First-principles data

Task: estimate the PET-MAD-S 1.6 (machine-learned potential) result for B<sub>8</sub>P<sub>3</sub>As<sub>2</sub>Sb<sub>3</sub> (#156).
Answer: arithmetic mean of the Voigt and Reuss shear moduli 108.6 GPa, polycrystalline Young's modulus (Hill) 256.9 GPa, elastic stiffness c11 288.7 GPa, elastic stiffness c12 69.08 GPa, elastic stiffness c13 35.84 GPa and elastic stiffness c33 358.3 GPa